Simulation summary

Q: What does DFT (PBEsol) give for the (100) surface of Pt3Cu4 (I4/mmm) (5.5 Å film)?
A: The density of states within about 0.2 eV of the Fermi level is 0.832 states/eV per atom.

Q: What does DFT (r2SCAN) give for the (110) surface of Ti5Ni3 (P4/mmm) (4.2 Å film)?
A: The density of states within about 0.2 eV of the Fermi level is 1.011 states/eV per atom.

Task: estimate the DFT (PBEsol) result for a (110) slab of V3Mn2Fe (P4/mmm, No. 123) (film thickness 8.0 Å).
Answer: density of states within about 0.2 eV of the Fermi level 0.998 states/eV per atom and largest spin moment on one atom 0.000 μB

Q: What does DFT (PBEsol) give for a (110) slab of Zr8N2O3 (C2/m, No. 12) (film thickness 16.4 Å)?
A: The density of states within about 0.2 eV of the Fermi level is 0.673 states/eV per atom.

Task: estimate the DFT (PBEsol) result for a (110) slab of Au5In2 (C2/c, No. 15) (film thickness 9.6 Å).
Answer: density of states within about 0.2 eV of the Fermi level 0.332 states/eV per atom

Task: estimate the hybrid DFT (HSE06) result for a (10-10) slab of FePt5 (P-62m, No. 189) (film thickness 8.2 Å).
Answer: density of states within about 0.2 eV of the Fermi level 0.456 states/eV per atom, spin polarisation near the Fermi level -52.51 % and largest spin moment on one atom 3.793 μB

Q: What does rev-vdW-DF2 give for a nanosheet of VSn2Se6 (R-3, No. 148) (2 monolayers) (remark: doubtful: the cells may differ in a second way, such as a distortion that only some of them made, so their differences needn't come from the stated change)?
A: The density of states within about 0.2 eV of the Fermi level is 0.281 states/eV per atom.

Task: estimate the hybrid DFT (HSE06) result for a (010) slab of Hf2ZnSi (P21/m, No. 11) (film thickness 9.2 Å).
Answer: density of states within about 0.2 eV of the Fermi level 0.633 states/eV per atom

Q: What does r2SCAN+D3(BJ)+SOC give for a (110) slab of ScHfN2 (P4/mmm, No. 123) (film thickness 4.5 Å)?
A: The density of states within about 0.2 eV of the Fermi level is 0.377 states/eV per atom.

Task: estimate the DFT (r2SCAN) result for a (10-10) slab of CaAg2Ga (R-3m, No. 166) (film thickness 6.5 Å).
Answer: density of states within about 0.2 eV of the Fermi level 0.471 states/eV per atom

Task: estimate the hybrid DFT (HSE06) result for a (110) slab of SrPtIn4 (Cmcm, No. 63) (film thickness 4.4 Å).
Answer: density of states within about 0.2 eV of the Fermi level 0.578 states/eV per atom

Q: What does DFT (r2SCAN) give for the (100) surface of Ti5WGe2Si2 (Cmmm) (5.3 Å film)?
A: The density of states within about 0.2 eV of the Fermi level is 0.912 states/eV per atom.